DFT results

α-cristobalite SiO2(101) slab bearing 4.9 single silanols (≡Si-OH) per square nanometer of surface, band of the Si-O stretch of O bonded to Mo and Si (mixed with the Mo-O stretch of O bonded to Mo and Si; one mode per cell) at the reacting site after the step O-MoCl4* + BEt3 → O-MoEtCl3* + BEt2Cl (earlier: MoCl5 binds at O-H and loses Cl as HCl), 1.6 nm² supercell; rev-vdW-DF2 (remark: the product may have lower forms); mean bond distance of the stretching bonds: 1.665 Å